Simulation summary

PBEsol run on In3 Te4 (No. 227) finished: average DOS within approximately ±0.4 eV of the Fermi level = 0.322 states/eV per atom, modulus of rigidity (Hill average) = 6.20 GPa, aggregate Young's modulus Y (VRH) = 17.73 GPa, elastic stiffness c11 = 44.18 GPa, elastic stiffness c12 = 40.79 GPa, elastic stiffness c44 = 13.60 GPa
HSE06 run on Hg4 Mg1 S5 (No. 82), -3% uniaxial strain parallel to [110] finished: calculated bandgap = 1.1 eV
PET-OMat-S (machine-learned potential) run on Ni3CoB4 (Pm) finished: minimum optical phonon frequency ω_min at the Γ point (imaginary modes negative) = 177.8 cm-1
PBEsol run on Ba2LaNbO6 (C2/m), -2% biaxial strain in the (001) plane (remark: doubtful) finished: conduction-band effective mass = 0.79 m0
PBE+D3(BJ) run on KI (P63/mmc), at 1 GPa finished: calculated bandgap = 4.1 eV [lab value: KI (rocksalt, Fm-3m) at ambient pressure: band gap 6.0 eV]
PET-MAD-S 1.6 (machine-learned potential) run on Be1 Hg2 Mg1 O4 (No. 47), pressure: 3 GPa finished: V/N = 12 Å^3/atom
SevenNet-l3i5 (machine-learned potential) run on Hf2Ta3NbN6 (P-6m2) finished: elastic stiffness c44 = 132.2 GPa, ν_VRH = 0.296, polycrystalline longitudinal sound velocity = 5.989 km/s, polycrystalline shear wave velocity = 3.225 km/s, elastic Debye temperature θ_D = 480.2 K
MACE-MPA-0 (machine-learned potential) run on Ge3 Pb1 (No. 187) finished: modulus of rigidity (Hill average) = 17.31 GPa, aggregate Young's modulus Y (VRH) = 46.31 GPa, elastic stiffness c11 = 79.68 GPa, elastic stiffness c12 = 36.82 GPa, elastic stiffness c13 = 28.78 GPa, elastic stiffness c33 = 79.62 GPa
PBE run on Ge1 K2 Mg1 O4 (No. 216) finished: ρ = 2.651 g/cm^3, mean nearest-neighbour distance = 2.207 Å, cell parameter a = 8.430 Å, ⟨d⟩ from the Ge site to its 4 NNs = 1.753 Å
r2SCAN run on Lu1 Nb1 O4 (No. 115), pressure: 5 GPa finished: cell parameter a = 3.529 Å, lattice parameter c = 5.269 Å, ρ = 8.400 g/cm^3, mean nearest-neighbour distance = 2.067 Å, minimum distance from O to its nearest neighbors = 2.003 Å, distance from oxygen to the furthest atom in its first coordination sphere = 2.543 Å
LDA run on hexagonal MoSi2 finished: cell parameter a = 4.551 Å, lattice parameter c = 6.531 Å, ρ = 6.470 g/cm^3, mean nearest-neighbour distance = 2.538 Å [lab value: a = 4.642 Å (CrSi2 type (C40), high-temperature), density 6.32 g/cm³ (β, CrSi2 type)]
PBE+D3 run on Ge2 N4 Si1 (No. 160) finished: conduction-band effective mass = 0.37 m0